C on O's site near the interface of amorphous SiO2 on amorphous InGaZnO4 (model 2) (1.7 Å into the amorphous SiO2 from interface 1) was studied in HISS (remark: one site in one model; the same calculation in HSE06 missed its lab check), where its (+2/+1) charge transition level above the a-InGaZnO4 VBM equals 2.20 eV.
interstitial O near the interface of amorphous Al2O3 on amorphous InGaZnO4 (5.3 Å into the amorphous InGaZnO4 from interface 2, bonded to 1 Ga + 1 O + 1 Zn at charge +2, bonded to 1 Ga + 2 In at charge -2) was studied in HSE06 hybrid DFT (remark: one site in one model; a metastable level; the glass itself may hold the carrier; this method missed its lab check), where its (0/-1) charge transition level above the a-InGaZnO4 VBM equals 2.22 eV, its trap depth below the conduction band of amorphous InGaZnO4, 0/-1 transition equals 0.41 eV, its (0/-1) charge transition level above the a-Al2O3 VBM equals 2.14 eV and its trap depth below the conduction band of amorphous Al2O3, 0/-1 transition equals 3.30 eV.